When VAl$_{2}$F$_{4}$ in I4/mmm, #139 is calculated with DFT-PBEsol, the total magnetic moment per atom is 0.32 μB per atom.